Task: estimate the HSE06 result for K2RaTa2O7 (I4/mmm).
Answer: calculated minimum direct band gap 3.70 eV, calculated SOC-corrected band gap 3.23 eV and calculated Eg^dir (with SOC) 3.47 eV

Task: estimate the HSE06 result for Sr3Ta6Si4O26 (P-62m).
Answer: calculated minimum direct band gap 4.75 eV, calculated SOC-corrected band gap 4.72 eV and calculated Eg^dir (with SOC) 4.72 eV

Q: What does HSE06 give for TlP3O9 (Cc)?
A: The calculated minimum direct band gap is 4.80 eV, the calculated SOC-corrected band gap is 4.80 eV and the calculated Eg^dir (with SOC) is 4.80 eV.

Q: What does HSE06 give for CsBiCuCl6 (C2)?
A: The calculated minimum direct band gap is 2.57 eV and the calculated SOC-corrected band gap is 2.51 eV.

Q: What does HSE06 give for Li(XeF2)3(AsF6) (P2_1)?
A: The calculated minimum direct band gap is 4.96 eV, the calculated SOC-corrected band gap is 4.70 eV and the calculated Eg^dir (with SOC) is 4.70 eV.

Q: What does HSE06 give for K3CeBi3S8 (R-3m)?
A: The calculated minimum direct band gap is 2.27 eV, the calculated SOC-corrected band gap is 2.00 eV and the calculated Eg^dir (with SOC) is 2.13 eV.

Task: estimate the HSE06 result for K2ZrCl4F2 (C2/m).
Answer: calculated minimum direct band gap 4.96 eV and calculated SOC-corrected band gap 4.96 eV

Q: What does GW (G₀W₀@r²SCAN) give for MgSeO4 (Cmcm)?
A: The calculated minimum direct band gap is 6.99 eV, the Z(VBM) is 0.79, the Z factor at the conduction band edge is 0.85, the calculated SOC-corrected band gap is 6.87 eV and the calculated Eg^dir (with SOC) is 6.99 eV.